DFT results

When a Zn antisite on the Ga site in InGaZnO4 (P2/m, no. 10) (Ga and Zn ordered in rows, charge +1, spin 1, about Cs symmetry, nucleus: In with 6 O at 2.15 to 2.23 Å, 4.66 Å from the atom with the most spin) is calculated with HSE06 hybrid DFT, the e²Qq/h of ¹¹⁵In is 180 MHz, the nuclear quadrupole coupling asymmetry η is 0.45, the spin density integrated over the atom's Voronoi cell is -0.001 electrons, the integrated s spin density inside the atomic PAW sphere is -0.002 electrons, the Np↑ − Np↓ in the atom's PAW sphere is -0.001 electrons and the d-orbital spin population in the atom's PAW sphere is 0.001 electrons.
We ran r²SCAN on HSE06 geometries on C on O's site next to a vacancy of O in bixbyite In2O3 (Ia-3) (charge +1, spin 1/2, about C1 symmetry, nucleus: In with 1 C at 2.11 Å and 4 O at 2.11 to 2.26 Å, 2.11 Å from the atom with the most spin) (remark: this charge is never the stable one) and found that its e²Qq/h of ¹¹⁵In is -435 MHz and its spin density integrated over the atom's Voronoi cell is -0.006 electrons.